First-principles data

β-Si3N4(0001) (NH2: 6.0 nm⁻², NH: 6.0 nm⁻²), band of the symmetric N-H stretch of weakly hydrogen-bonded NH2 bonded to Si (2 modes per cell) at the reacting site before the step N-H* + SiH3(NiPr2) → N-SiH3* + HNiPr2, in-plane cell area of 1.5 nm² / rev-vdW-DF2 / mean length of the bonds involved in the stretch 1.021 Å
breakdown of CNH2 already adsorbed on ruthenium (0001) into NH2* and adsorbed C / r2SCAN+rVV10//rev-vdW-DF2 (remark: not checked against measurements) / Δ_rE for separately adsorbed species -0.18 eV
gaseous Ir(CO)⁻, singlet, anion of: carbonyliridium / ωB97X-D3(BJ) / Hirshfeld charge q(Ir) -0.62 e / carbonyl ligand Hirshfeld charge q(CO) -0.38 e
reaction IrCl(PF3)2(g) + e⁻ → IrCl(PF3)⁺(g) + PF3(g) + 2e⁻ / PBE0-D3(BJ)//ωB97X-D3(BJ) (remark: not checked against measurements) / thermochemical reaction threshold ΔE(0 K) 11.41 eV